Computed values

Calculations on rhombohedral AgHCl2 (space group R3m) with r²SCAN+rVV10 yield a ΔEf of -0.59 eV per atom.
With r²SCAN, we obtain for cubic Nb6GaGe (niobium gallium germanide) (space group Pm-3) a shear modulus G of 56 GPa and a Young modulus of 152 GPa.
Calculations on rhombohedral AlS2 (aluminum sulfide) (space group R3m) with r²SCAN yield a spin polarization of the current (negative for minority spin) of 0.00 %, a smallest principal plasma frequency of 2.31 eV, a free-carrier plasma frequency along the direction where it is highest of 7.00 eV, a ρλ product of 14.8 10⁻¹⁶ Ω m², a ρ0λ along the optimal transport axis of 7.2 10⁻¹⁶ Ω m² and a resistivity times electron mean free path along the axis where the product is largest of 32.1 10⁻¹⁶ Ω m².
Calculations on Zn2ZrTiN4 (space group P3m1) with PBEsol yield a magnetic moment of 0.00 Bohr magnetons per atom.
Calculations on orthorhombic CdK2SiTe2Se2 (space group Fmm2) with HSE06 yield a theoretical band gap Eg of 2.40 eV.
Calculations on trigonal Sc6Sb2TeI6 (space group P-3m1) with r²SCAN yield an atomic volume of 31.7 Å³/atom.
With r²SCAN+rVV10, we obtain for hexagonal TiNbS4 (titanium niobium sulfide) (space group P63/mmc) a theoretical band gap Eg of 0.00 eV.
With r²SCAN, we obtain for CaPr2ErZn2 (space group P4/mmm) (remark: 4f moments left out; the magnetic order is undecided) a site magnetic moment (max.) of 0.24 μ_B, a saturation magnetic polarisation Js of 0.00 T, a magnitude of the spin polarization at the Fermi level of 0.00 % and an energy of the lowest non-ferromagnetic order relative to the ferromagnetic state of -8 meV per magnetic atom.
With r²SCAN, we obtain for triclinic Zr5YBaCs11As12 (space group P1) an atomic volume of 40.2 Å³/atom.
Calculations on the (100) surface of CdIn2SnP4 (space group I-4) with r²SCAN+rVV10 yield a γ_surf of 0.90 J/m2.
With AMSET without the carriers' screening of phonons (r²SCAN's bands fitted to HSE06's, with spin-orbit coupling), we obtain for cubic antiperovskite K3OI (temperature: 900, bands: hse06, carriers: holes, doping: 19) an AMSET-calculated hole mobility μh at 900 K of 0.0 cm² V⁻¹ s⁻¹, a second-best-axis μp at 900 K computed with AMSET of 0.0 cm² V⁻¹ s⁻¹, a relative contribution of polar optical phonons to hole scattering in the pure crystal at 900 K of 97 %, a hole POP scattering rate at 900 K (undoped crystal) of 2381.7 per ps, an AMSET carrier mobility at a p-type doping level of 10¹⁹ cm⁻³ and T = 900 K of 0.0 cm² V⁻¹ s⁻¹ and an AMSET electrical conductivity at 900 K for a hole concentration of 10¹⁹ cm⁻³ of 0.00 S/cm.
Calculations on monoclinic Ge2SiSe3 (space group P21/m) with r²SCAN+rVV10 yield a magnetic moment of 0.00 Bohr magnetons per atom.
Calculations on monoclinic GeS (germanium monosulfide) (space group P21/m) (carriers: electrons) with HSE06 yield a HSE06 minimum same-k energy spacing from the lowest conduction band to the next near the conduction band minimum (up to 5 eV) of 1.21 eV, an in-plane m*e,max/m*e,min (HSE06) of 12.2 and a lightest in-plane electron effective mass (HSE06) of 0.14 m0.
With r²SCAN+rVV10, we obtain for a (0 4 1) slab of orthorhombic PaTe5 (protactinium telluride) (space group Cmcm) a vacuum work function of 4.70 eV.
Calculations on spinel Zr2MgS4 with r²SCAN yield a 633 nm reflectivity contrast between light polarizations of 0 points, an imaginary part of the interband dielectric function averaged over 800–2500 nm of 6.1, a mean absorption cross section per unit volume of a small sphere in water at wavelengths from 700 to 1350 nm of 28.2 μm² per μm³ and a mean absorption cross section per unit volume of a small sphere in water at wavelengths from 400 to 700 nm of 3.3 μm² per μm³.
Calculations on cubic Ca3LaO4 (calcium lanthanum oxide) (space group Pm-3m) with r²SCAN yield a shear modulus G of 73 GPa and a Young modulus of 183 GPa.
Calculations on monoclinic Mo5TaHgY9O32 (space group P2) with PBEsol yield a magnetic moment of 0.00 Bohr magnetons per atom.
Calculations on K2HgZn2GeTe6 (space group C2/c) with r²SCAN+rVV10 yield a magnetic moment of 0.00 Bohr magnetons per atom.
In experiments on MnMoO4 (C2/m), the formation enthalpy is -284.8 kcal/mol, or -2.058 eV/atom (298 K, solution calorimetry). Calculations on wolframite-type manganese molybdate (space group P2/c) with r²SCAN+U yield a ΔEf of -2.07 eV per atom.
With r²SCAN, we obtain for tetragonal ZnBeS2 (zinc beryllium sulfide) (space group I-42d) a ΔEf of -1.09 eV per atom.
With r²SCAN+DMFT at 600 K with a fixed double counting, paramagnetic, with an assumed rate for phonons, we obtain for monoclinic TmCr6GaGe5 (thulium chromium gallium germanide) (space group Pm) (double counting: fixed, bands: r2scan, kelvin: 600) (remark: with mostly assumed scattering) a ρ(T = 600 K) calculated within DMFT of 92 micro-ohm cm.
With r²SCAN with the gap of HSE06, with independent particles, we obtain for Th4TiGe4MoN14 (space group Cm) an optical constant k of the film at 532 nm of 0.00 and an index of refraction of the film at 532 nm of 2.62.
With r²SCAN, we obtain for the rhombohedral Ga2In6Sr3BaGe15(12-32) surface (space group R3) a γ_surf of 0.68 J/m2.
Calculations on monoclinic ReIrSi2 (rhenium iridium silicide) (space group P21) with r²SCAN yield a B0 of 205 GPa.